| Formula | Symmetry | System | Method | Remark | Result |
|---|---|---|---|---|---|
| amorphous InGaZnO4 of low density (5.53 g/cm³) | - | O atom (of a hydroxyl; neighbours Zn at 2.03 Å (which has 4 O), Zn at 2.05 Å (4 O), In at 2.47 Å (6 O); H at 0.968 Å; 0.97 Å from the defect) at interstitial H (charge +1; as a hydroxyl; nearest metals Zn at 2.5 Å, Zn at 2.5 Å, In at 2.8 Å, Zn at 3.4 Å and In at 3.5 Å) | LAK ΔSCF on r²SCAN geometries | a learned potential made the glass; without the cell's charged background, about 0.2 eV higher per unit of positive charge | core-level O 1s binding-energy shift (relative to its element's mean in the defect-free film) 1.81 eV |
| OH-terminated m-HfO<sub>2</sub>(-111) (terminal OH: 2.3 nm⁻², bridging OH: 2.3 nm⁻²) | - | O atom (bonded to P, and to Hf of the surface) of intact adsorbed BuPO3H2, adsorbed at a surface density of 0.76 × 10¹⁴ per cm² | HSE06 ΔSCF on r²SCAN+rVV10 geometries | not checked against measurements; at best metastable, as a reacted form is lower | core-level O 1s binding-energy shift (relative to O bonded to P in gaseous BuPO3H2) -0.30 eV |
| α-cristobalite SiO2(101) with 4.9 single silanols per nm² | - | O atom (in C2H5Cl2HfO2; bonded to H, C and Hf) of the adsorbed product of the step O-HfCl3* + glycol → O-HfCl2(OCH2CH2OH)* + HCl (earlier: HfCl4 binds at O-H and loses Cl as HCl), coverage 0.61 per nm² | PBEsol ΔSCF on r²SCAN+rVV10 geometries | not checked against measurements; the product may have lower forms | core-level O 1s binding-energy shift (relative to O bonded to H and C in gaseous glycol, the mean over its unlike such atoms) 1.27 eV |
| HfO<sub>2</sub>/SiO<sub>2</sub> doped with Al on (001)-oriented Si | - | mean line of the regular O atoms inside the amorphous SiO2 on the channel's lower face in a stack | HSE06 ΔSCF | one small model of the interface; includes this model's interface dipole | core-level O 1s binding-energy shift (relative to the mean line inside the amorphous SiO2 on the channel's upper face) 0.17 eV |
| cubic yttrium oxide | Ia-3 | substitutional F on the O site, charge -1, atom: O with 4 Y at 2.21 to 2.30 Å and 1 F at 2.56 Å, 2.6 Å from the defect | PBEsol ΔSCF on r²SCAN geometries | such values missed their lab check | core-level O 1s binding-energy shift (relative to the perfect crystal) -0.46 eV |
| clean Ir(111) surface | - | O atom (in Cl3MoO; bonded to Mo, and to Ir of the surface) of reacted MoOCl4 (split into Cl3MoO (on Ir) and Cl (on Ir)), adsorbed at a surface density of 0.98 × 10¹⁴ per cm² | PBEsol ΔSCF on r²SCAN+rVV10 geometries | not checked against measurements; other products may be lower | core-level O 1s binding-energy shift (relative to O bonded to Mo in gaseous MoOCl4, after adding the adsorbate-free surface's work function) -3.09 eV |
| Ru(0001), with a quarter layer of O in hcp hollows (2×2) | - | O atom (bonded to 2 O) of intact adsorbed O3, coverage 0.99 per nm² | PBEsol ΔSCF on r²SCAN+rVV10 geometries | not checked against measurements; at best metastable, as a reacted form is lower | core-level O 1s binding-energy shift (relative to O bonded to 2 O in gaseous O3, after adding the adsorbate-free surface's work function) -9.56 eV |
| amorphous In-Ga-Zn oxide (In:Ga:Zn = 2:1:1) | - | O atom (neighbours Ga at 1.86 Å (which has 4 O), Ga at 1.90 Å (4 O), In at 2.26 Å (6 O); 2.5 Å from the defect) at interstitial H (charge -1; as H on metal; nearest metals Ga at 1.7 Å, Ga at 1.7 Å, Ga at 2.8 Å, Ga at 3.1 Å and Zn at 3.3 Å) | LAK ΔSCF on r²SCAN geometries | not checked against measurements; a learned potential made the glass; usually not the lowest form at this charge; without the cell's charged background, about 0.2 eV higher per unit of positive charge | core-level O 1s binding-energy shift (relative to its element's mean in the defect-free film) -0.01 eV |
| amorphous In-Ga-Zn-O (In:Ga:Zn = 4:2:3) | - | O atom (neighbours Zn at 1.93 Å (which has 3 O), Zn at 2.02 Å (4 O), In at 2.17 Å (4 O), In at 2.18 Å (5 O); 2.6 Å from the defect) at an O vacancy holding one H (charge +1; as H on metal; the missing O was bonded to 2 In and 1 Zn; nearest metals In at 2.0 Å, Zn at 2.1 Å, In at 2.1 Å, Ga at 3.5 Å and In at 3.5 Å) | HSE06 ΔSCF on r²SCAN geometries | not checked against measurements; a learned potential made the glass; without the cell's charged background, about 0.2 eV higher per unit of positive charge | core-level O 1s binding-energy shift (relative to its element's mean in the defect-free film) 0.63 eV |
| amorphous In-Ga-Zn-O (In:Ga:Zn = 1:1:4) | - | O atom (neighbours Zn at 1.91 Å (which has 4 O), Zn at 1.96 Å (4 O), Zn at 2.00 Å (4 O), Zn at 2.11 Å (4 O); 3.46 Å from the defect) at an O vacancy holding one H (charge +1; as H on metal; the missing O was bonded to 4 Zn; nearest metals Zn at 2.1 Å, Zn at 2.3 Å, Zn at 2.4 Å, Zn at 2.6 Å and Zn at 3.3 Å) | HSE06 ΔSCF on r²SCAN geometries | not checked against measurements; a learned potential made the glass; includes a lasting rearrangement of the glass; without the cell's charged background, about 0.2 eV higher per unit of positive charge | core-level O 1s binding-energy shift (relative to its element's mean in the defect-free film) 0.03 eV |
| amorphous Al2O3 between TaN(001) electrodes with 4.8 more O per nm² | - | O atom (bonded to 3 Al at 1.76 to 1.80 Å; bonded to the added Al; 2.0 Å into the amorphous Al2O3 from the electrode's outer plane) at Al on Ta's site (0.3 Å outside the electrode's outer plane) in a stack | LAK ΔSCF on r²SCAN geometries | atoms' shifts narrowly missed their lab check; one small model of the interface; the stack has a lower, rebuilt form; the shift's zero is unsure by a few tenths of an eV | core-level O 1s binding-energy shift (relative to the mean line 3 to 5.5 Å from the metal in the amorphous Al2O3 without the defect) 0.47 eV |
| monoclinic zirconia | P2<sub>1</sub>/c | Al–F defect pair (Al<sub>Zr</sub>–F<sub>i</sub>), charge -2, on the O site with 3 Zr at 2.05 to 2.16 Å, atom: O with 1 Al at 1.83 Å, 2 Zr at 2.07 to 2.09 Å and 1 F at 2.39 Å, 1.8 Å from the defect | PBEsol ΔSCF on r²SCAN geometries | such values missed their lab check | core-level O 1s binding-energy shift (relative to the same site in the perfect crystal) -0.32 eV; core-level O 1s binding-energy shift (relative to the mean over O's sites in the perfect crystal) -0.54 eV |
| clean Pt(111) surface | - | O atom (in C9H9O3Ru; bonded to C; O-C 1.15 Å) of the adsorbed product of the step Ru(dmbd)(CO)3 → C9H9O3Ru* + H* (Ru(dmbd)(CO)3 dissociates at a C-H bond of one of the diene's methyls; dmbd = 2,3-dimethylbutadiene), adsorbed at a surface density of 0.94 × 10¹⁴ per cm² | RPBE ΔSCF on r²SCAN+rVV10 geometries | not checked against measurements; the program warned about the relaxation's electronic state; the product may have lower forms; a charge-transfer final state, so the main line may lie higher | core-level O 1s binding-energy shift (relative to O bonded to C in gaseous Ru(dmbd)(CO)3, after adding the adsorbate-free surface's work function) -0.77 eV |
| a-HfO<sub>2</sub>/a-SiO<sub>2</sub> capacitor with TiN(001) top and bottom electrodes and an extra 1.7 O atoms per nm² | - | O atom (bonded to 3 Hf at 2.05 to 2.25 Å; 2.8 Å from the defect's centre; 4.3 Å into the amorphous HfO2 from the electrode's outer plane) at N on O's site (2.0 Å into the amorphous HfO2 from the electrode's outer plane) in a stack | LAK ΔSCF on r²SCAN geometries | atoms' shifts narrowly missed their lab check; one small model of the interface; the shift's zero is unsure by a few tenths of an eV | core-level O 1s binding-energy shift (relative to the mean line 3 to 5.5 Å from the metal in the amorphous HfO2 without the defect) -0.10 eV |
| SiO2 on Si(001) (model 2) | - | O atom (bonded to 2 Si at 1.61 to 1.62 Å with an angle of 159°; 3.5 Å from the defect's centre; 0.2 Å into the Si from the interface) at a Si dangling bond (backed by three O) (charge 0; spin moment 1 μB; 2.6 Å into the amorphous SiO2 from the interface) in a stack | PBEsol ΔSCF on HSE06 geometries | atoms' shifts narrowly missed their lab check; one small model of the interface; the mean of any spin-split line | core-level O 1s binding-energy shift (relative to the same atom without the defect) 0.01 eV |
| β-Ga2O3 | C2/m | Al on Ga's site next to interstitial O, charge -2, on the Ga site with 6 O at 1.94 to 2.08 Å, atom: O with 4 Ga at 2.03 to 2.07 Å and 3 O at 2.38 to 2.41 Å, part of the defect | HSE06 ΔSCF on r²SCAN geometries | such values missed their lab check | core-level O 1s binding-energy shift (relative to the mean over O's sites in the perfect crystal) -2.28 eV |